We ran PET-OMat-S+D3(BJ) (machine-learned potential) on ScLuCs2Te4 in R-3m (1/1 superlattice) and found that its isotropic shear modulus μ (Hill approximation) is 18.79 GPa, its polycrystalline Young's modulus (Hill) is 46.99 GPa, its second-order elastic constant C11 is 54.49 GPa, its second-order elastic constant C12 is 15.50 GPa, its second-order elastic constant C13 is 20.26 GPa and its second-order elastic constant C33 is 62.60 GPa. In the lab, GeS2 (amorphous) shows a shear modulus of 6.06 GPa (glass, listed for glass transition range) and a Young's modulus of 20 GPa. We ran DFT-PBEsol on germanium disulfide in I-42d and found that its isotropic shear modulus μ (Hill approximation) is 14.24 GPa, its polycrystalline Young's modulus (Hill) is 35.04 GPa, its second-order elastic constant C11 is 41.65 GPa, its second-order elastic constant C12 is -1.36 GPa, its second-order elastic constant C13 is 23.40 GPa and its second-order elastic constant C33 is 41.22 GPa. We ran rigid-ion Morse (force field) on Sr2SiGeO6 in P4/mmm (1 + 1 superlattice) and found that its isotropic shear modulus μ (Hill approximation) is 98.27 GPa, its polycrystalline Young's modulus (Hill) is 254.6 GPa, its polycrystalline Poisson's ratio ν (Hill average) is 0.295, its longitudinal sound speed in the polycrystalline material is 7.705 km s⁻¹, its polycrystalline shear wave velocity is 4.151 km s⁻¹ and its ΘD (elastic) is 623.6 K. We ran SevenNet-l3i5 (machine-learned potential) on LaRh2Si2O in I4/mmm and found that its isotropic shear modulus μ (Hill approximation) is 26.01 GPa, its polycrystalline Young's modulus (Hill) is 73.90 GPa, its second-order elastic constant C11 is 184.6 GPa, its second-order elastic constant C12 is 126.5 GPa, its second-order elastic constant C13 is 143.0 GPa and its second-order elastic constant C33 is 215.9 GPa. When IrSiP in Pmn21 is calculated with DFT-PBEsol, the isotropic shear modulus μ (Hill approximation) is 125.0 GPa, the polycrystalline Young's modulus (Hill) is 312.1 GPa, the highest Gamma-point phonon wavenumber of the calculated cell is 502.9 cm-1, the polycrystalline Poisson's ratio ν (Hill average) is 0.248, the longitudinal sound speed in the polycrystalline material is 6.340 km s⁻¹ and the polycrystalline shear wave velocity is 3.671 km s⁻¹. When Mg2Cd2CoCu3 in P4mm (1 + 1 superlattice) is calculated with DFT-PBEsol, the isotropic shear modulus μ (Hill approximation) is 34.58 GPa, the polycrystalline Young's modulus (Hill) is 92.51 GPa, the highest Gamma-point phonon wavenumber of the calculated cell is 298.2 cm-1, the polycrystalline Poisson's ratio ν (Hill average) is 0.338, the longitudinal sound speed in the polycrystalline material is 4.390 km s⁻¹ and the polycrystalline shear wave velocity is 2.173 km s⁻¹. When ordered Hf0.5Zr0.5Ge2 in C2/m (2/2 superlattice) is calculated with PET-MAD-S 1.6 (machine-learned potential), the isotropic shear modulus μ (Hill approximation) is 68.60 GPa, the polycrystalline Young's modulus (Hill) is 168.6 GPa, the polycrystalline Poisson's ratio ν (Hill average) is 0.228, the longitudinal sound speed in the polycrystalline material is 4.758 km s⁻¹, the polycrystalline shear wave velocity is 2.823 km s⁻¹ and the ΘD (elastic) is 355.1 K. When SnAlAg2Co4 in P4/mmm (1/1 superlattice) is calculated with MACE-MPA-0 (machine-learned potential) (remark: doubtful: it relaxed to a cell whose proportions differ from the given one's by over 8%), the isotropic shear modulus μ (Hill approximation) is 37.46 GPa, the polycrystalline Young's modulus (Hill) is 102.5 GPa, the second-order elastic constant C11 is 207.6 GPa, the second-order elastic constant C12 is 50.90 GPa, the second-order elastic constant C13 is 132.1 GPa and the second-order elastic constant C33 is 142.3 GPa.